Calculated properties

crystal & case & method & remark & reaction energy relative to the gas-phase molecule and the pristine glass (negative = exothermic) [eV] \\
\hline
porous OSG (SiCOH) network of composition Si$_{27}$C$_{18}$O$_{45}$H$_{54}$ with three Si atoms for every two methyl groups & reaction Si-O + H2S → Si-SH + H-O of one molecule with one Si-O bond, at one 1.63 Å bond picked for a low product, with the attacked Si bonded to 3 O and 1 C, and the leaving O to 2 Si at an angle of 151° to the bond & PBE0-D3(BJ) on r2SCAN+rVV10 geometries & the same calculation in r2SCAN+rVV10 missed its lab check on reaction energies; the glass is a bond-switching model & 0.08 \\